- AlCuCoMn [P4mm]: PET-OMat-S (machine-learned potential) (remark: not the ground state) ΔH_f -0.20 eV per atom
- Mo2Ti2CN3 [P3m1]: MACE-MPA-0 (machine-learned potential) ΔH_f -0.76 eV per atom
- CdSeO4 [Cmcm]: DFT (LDA) (remark: doubtful: it includes the strain energy of another functional's geometry) ΔH_f -1.07 eV per atom [lab value: CdSeO4 (phase not stated): formation enthalpy -151.3 kcal/mol (298 K)]
- VCsBr3 [P6_3/mmc]: RPBE (remark: not the ground state; doubtful: it includes the strain energy of another functional's geometry) ΔH_f -1.50 eV per atom
- Cs2SnPbCl6 [P4/mmm], 1 + 1 superlattice: DFT-PBEsol ΔH_f -1.51 eV per atom
- Ga2AlInN2As2 [P3m1], 1 + 1 superlattice: rSCAN (remark: doubtful: it includes the strain energy of another functional's geometry) ΔH_f -0.11 eV per atom
- In2PBr [Pmn2_1]: PBE+D3 (remark: doubtful: it includes the strain energy of another functional's geometry) ΔH_f -0.32 eV per atom
- Co2NiMnY2 [Pmna], 2/2 superlattice: MACE-MPA-0 (machine-learned potential) ΔH_f -0.20 eV per atom
- SnZrHfSiO8 [Pmm2], 2/2 superlattice: DFT-PBE ΔH_f -2.72 eV per atom
- PbCl2 [Fm-3m]: SevenNet-l3i5 (machine-learned potential) ΔH_f -1.19 eV per atom [lab value: PbCl2 (C23, Pnma): formation enthalpy -1.242 eV/atom (298.15 K)]
- SnAl3 [I4/mmm]: PET-OMat-S (machine-learned potential) ΔH_f 0.13 eV per atom
- Al2Co4WTi [P4/mmm], 1/1 superlattice: rSCAN (remark: doubtful: it includes the strain energy of another functional's geometry) ΔH_f -0.35 eV per atom
- BaNi2P2 [I4/mmm]: DFT-PBE ΔH_f -0.79 eV per atom
- NiCoTe4 [P-3m1], 2/2 superlattice: DFT-r2SCAN (remark: doubtful: it includes the strain energy of another functional's geometry) ΔH_f -0.19 eV per atom
- Ga2InAlSbAs3 [P3m1], 3/3 superlattice: DFT-PBE ΔH_f -0.25 eV per atom
- Li2NaRbSe4 [P-6m2], 1/1 superlattice: PBE+D3(BJ) (remark: doubtful: it includes the strain energy of another functional's geometry) ΔH_f -0.73 eV per atom
- Ti2ZrHfGe4 [Pmm2], 1/1 superlattice: DFT-PBE (remark: doubtful: it includes the strain energy of another functional's geometry) ΔH_f -0.47 eV per atom
- HgCd3S2Te2 [P3m1]: DFT-PBE (remark: doubtful: it includes the strain energy of another functional's geometry) ΔH_f -0.40 eV per atom
- GaTe, 2D form: MACE-MPA-0+D3(BJ) (machine-learned potential) ΔH_f -0.26 eV per atom
- Ir2RuW [Pmm2]: DFT-PBEsol ΔH_f -0.27 eV per atom
- Co4WTi [F-43m]: DFT-PBEsol (remark: doubtful: it includes the strain energy of another functional's geometry) ΔH_f -0.14 eV per atom
- MgPb2ZnTe4 [Cm]: DFT-PBE ΔH_f -0.48 eV per atom
- BaAs2 [P6/mmm]: DFT (LDA) (remark: doubtful: it includes the strain energy of another functional's geometry) ΔH_f -0.77 eV per atom
- SnZnRu2 [P4/mmm]: DFT-r2SCAN ΔH_f 0.01 eV per atom